First-principles data

Q: What does r2SCAN+U give for magnesium cobalt diphosphate (space group P1̄)?
A: The Bader volume averaged over Mg sites is 4.8 Å³, the Bader volume averaged over Co sites is 10.5 Å³, the Bader volume averaged over P sites is 2.7 Å³ and the Bader volume averaged over O sites is 14.1 Å³.

Task: estimate the r2SCAN result for SrAgZn (space group P6̄m2).
Answer: Bader volume averaged over Sr sites 20.8 Å³, Bader volume averaged over Ag sites 31.3 Å³ and Bader volume averaged over Zn sites 25.7 Å³

Task: estimate the r2SCAN result for Sc₅HfC₄ (space group C2/m).
Answer: Bader volume averaged over Sc sites 13.4 Å³, Bader volume averaged over Hf sites 11.6 Å³ and Bader volume averaged over C sites 17.8 Å³

Q: What does r2SCAN give for Hf₂FeSi₂ (space group P4/mbm)?
A: The Bader volume averaged over Hf sites is 14.1 Å³, the Bader volume averaged over Fe sites is 15.0 Å³ and the Bader volume averaged over Si sites is 18.0 Å³.

Q: What does r2SCAN give for Li₄Sm₃Ge₄ (space group Immm)?
A: The Bader volume averaged over Li sites is 3.5 Å³, the Bader volume averaged over Sm sites is 20.8 Å³ and the Bader volume averaged over Ge sites is 34.8 Å³.

Q: What does r2SCAN give for Ag₁₂GaAl₃ (space group P4/mmm)?
A: The Bader volume averaged over Ag sites is 18.0 Å³, the Bader volume averaged over Ga sites is 15.6 Å³ and the Bader volume averaged over Al sites is 11.9 Å³.

Task: estimate the r2SCAN result for ZnIn2GaSn2 (space group Ibam).
Answer: Bader volume averaged over Zn sites 17.9 Å³, Bader volume averaged over In sites 26.9 Å³, Bader volume averaged over Ga sites 20.5 Å³ and Bader volume averaged over Sn sites 27.7 Å³

Q: What does r2SCAN+rVV10 give for Ba₂Au₃InSb₄ (space group P4̄m2)?
A: The Bader volume averaged over Ba sites is 27.8 Å³, the Bader volume averaged over Au sites is 26.9 Å³, the Bader volume averaged over In sites is 24.2 Å³ and the Bader volume averaged over Sb sites is 28.8 Å³.

Q: What does r2SCAN+rVV10 give for C₁₆H₁₄Cl₂O₂ (space group P1̄)?
A: The Bader volume averaged over C sites is 9.8 Å³, the Bader volume averaged over H sites is 6.4 Å³, the Bader volume averaged over O sites is 13.6 Å³ and the Bader volume averaged over Cl sites is 29.6 Å³.

Task: estimate the r2SCAN result for MgIr₂Sn (space group P4/mmm).
Answer: Bader volume averaged over Mg sites 4.9 Å³, Bader volume averaged over Ir sites 21.7 Å³ and Bader volume averaged over Sn sites 14.8 Å³

Q: What does r2SCAN give for Y2Pt6GaB (space group R-3m)?
A: The Bader volume averaged over Y sites is 14.8 Å³, the Bader volume averaged over Pt sites is 21.4 Å³, the Bader volume averaged over Ga sites is 11.7 Å³ and the Bader volume averaged over B sites is 5.2 Å³.

Task: estimate the r2SCAN+rVV10 result for CaLaBi₆ (space group P4/mmm).
Answer: Bader volume averaged over Ca sites 15.3 Å³, Bader volume averaged over La sites 24.2 Å³ and Bader volume averaged over Bi sites 34.1 Å³

Q: What does r2SCAN give for Ba₂GaSn₂ (space group Amm2)?
A: The Bader volume averaged over Ba sites is 30.1 Å³, the Bader volume averaged over Ga sites is 28.1 Å³ and the Bader volume averaged over Sn sites is 42.0 Å³.

Q: What does r2SCAN give for Mn₂FeRh₉ (space group P4/mmm)?
A: The Bader volume averaged over Mn sites is 9.8 Å³, the Bader volume averaged over Fe sites is 9.8 Å³ and the Bader volume averaged over Rh sites is 14.9 Å³.

Q: What does r2SCAN give for Ti₂V₄As₃N₃ (space group C2/c)?
A: The Bader volume averaged over Ti sites is 8.7 Å³, the Bader volume averaged over V sites is 9.1 Å³, the Bader volume averaged over As sites is 19.8 Å³ and the Bader volume averaged over N sites is 11.0 Å³.

Task: estimate the r2SCAN result for Ag8ZnGa6 (space group R-3).
Answer: Bader volume averaged over Ag sites 18.6 Å³, Bader volume averaged over Zn sites 17.1 Å³ and Bader volume averaged over Ga sites 17.0 Å³